Crystal & System & Method & Remark & Shortest distance from the molecule's Hf to the surface's O [Å] & Shortest distance from the molecule's Cl to the surface's Hf [Å] & Shortest distance from the molecule's Hf to the surface's F [Å] & z-position of the precursor Hf relative to the top heavy atom of the undisturbed layer [Å] & q$_{Bader}$ of the adsorbed molecule [e] \\
\hline
amorphous HfO2 with 6.7 F per nm² & HfCl4 adsorbed on a full inhibitor layer of aniline (bound by aniline → aniline*; 3.3 per nm²), less one molecule per cell,, 1.19 nm² cell & r²SCAN+rVV10 & it binds more strongly between the inhibitors; one patch of a glass that a learned potential made; the slab has a lower form & 2.21 & 2.57 & 2.01 & -2.7 & -0.05 \\